{"compound": "orthorhombic Ba2HgO", "space_group": "Cmme, No. 67", "method": "PBE", "density [g/cm^3]": 5.52, "cohesive energy [eV per atom]": 3.25, "electronic density of states at the Fermi level N(E_F) [per eV per atom]": 0.61}
{"compound": "hexagonal LiSc7Mg2", "space_group": "P-6m2, No. 187", "method": "PBE", "volume [Å³ per atom]": 24.3}
{"compound": "orthorhombic ReMnRu", "space_group": "Amm2, No. 38", "method": "r2SCAN", "volume [Å³ per atom]": 13.8}
{"compound": "tetragonal Na2MoCl4", "space_group": "P4/mmm, No. 123", "method": "r2SCAN+rVV10", "net magnetic moment μ [μB/atom]": 0.00}